{"compound": "In2C3", "space_group": "No. 12", "method": "HSE06 hybrid DFT", "lowest ω_opt(Γ) (< 0 if imaginary) [1/cm]": -96.05}
{"compound": "Ti2N", "space_group": "No. 164", "method": "GFN1-xTB (tight binding)", "lowest ω_opt(Γ) (< 0 if imaginary) [1/cm]": 174.3}
{"compound": "MoCu3", "space_group": "No. 225", "method": "EAM (force field)", "lowest ω_opt(Γ) (< 0 if imaginary) [1/cm]": 174.8}
{"compound": "V4AuC2S", "space_group": "P-6m2", "method": "MACE-MPA-0 (machine-learned potential)", "lowest ω_opt(Γ) (< 0 if imaginary) [1/cm]": 61.33}